Computed values

Calculations on BaCo2In9 in P6/mmm with r2SCAN+rVV10 yield a density of 7.72 g/cm³, a decomposition energy (negative if stable) of 12 meV/atom, an atomization energy per atom of 3.22 eV per atom and a density of states at the Fermi level of 0.17 per eV per atom.

With r2SCAN+rVV10, we obtain for CoTaO4 in C2/m (no spin) a density of 7.24 g/cm³ and an atomization energy per atom of 6.45 eV per atom.

Calculations on Sb substituting for S (SbS) in Ag2HgS3SeSi in Cm with r2SCAN, against HSE06's band edges yield a donor transition level below the conduction band minimum of 0.82 eV, an acceptor level above the VBM of 1.12 eV and a distance of the deepest charge transition level from the closer band edge of 0.52 eV.

Experimentally, In0.5Ga0.5P (alloy, F-43m) has a band gap of 1.85 eV (direct). Experimentally, In0.5Ga0.5P (phase not stated) has a band gap of 1.83 eV (p-type layer in tandem cell). Calculations on CuAu-ordered In0.5Ga0.5P with QSGW with the vertex yield a fundamental gap from vertex-corrected quasiparticle self-consistent GW of 1.87 eV and a minimum direct band gap from QSGW with vertex corrections of 1.87 eV.

With r2SCAN+rVV10, we obtain for Zn4P6ON12 in I-43m a net spin moment of 0.00 Bohr magnetons per atom.

With r2SCAN+rVV10, we obtain for the (201) LiSn3Te4 surface in Cmmm a surface energy per unit area of 0.35 J m-2.

With r2SCAN, we obtain for LuAG (Al5Lu3O12) a self-trapped electron level depth of 1.20 eV and a self-trapping energy EST for electrons of 0.24 eV.

Calculations on K3S3SbSe in Cmc2_1 with r2SCAN yield a density of 2.86 g/cm³, a decomposition energy (negative if stable) of 2 meV/atom and an atomization energy per atom of 3.11 eV per atom.